At the r²SCAN level, amorphous Co0.79Zr0.13Si0.08 (remark: a learned potential made the glass) shows a harmonic specific heat at 500 K of 0.399 kJ/(kg K) and a harmonic specific heat at 600 K of 0.403 kJ/(kg K).